Computed values

rev-vdW-DF2 run on Hf in place of one Zr atom 4.6 Å below the Si-terminated ZrSi2(021) surface, axes c < a < b finished: signed vertical distance of Hf above the clean slab's top atoms = -4.63 Å, shift of Hf from its lattice site = 0.00 Å, nearest Hf–Si separation = 2.70 Å, partial charge on Hf from Bader analysis = 1.28 e, max. host atom displacement = 0.02 Å
rev-vdW-DF2 run on substitutional Hf replacing one N atom at a depth of 4.3 Å beneath the TiN(100) surface, Hf relaxes off the site finished: signed vertical distance of Hf above the clean slab's top atoms = -3.40 Å, shift of Hf from its lattice site = 1.23 Å, nearest Hf–N separation = 2.10 Å, nearest Hf–Ti separation = 2.24 Å, partial charge on Hf from Bader analysis = 0.60 e, max. host atom displacement = 0.84 Å